Calculated properties

PBEsol predicts that Cu3Al2GaTe6 (space group P31m) has a bulk modulus of 54 GPa.

PET-OMat-S (machine-learned potential) predicts that rhombohedral Mo$_4$W$_8$V (space group R$\bar{3}$m) has a bulk modulus of 274 GPa.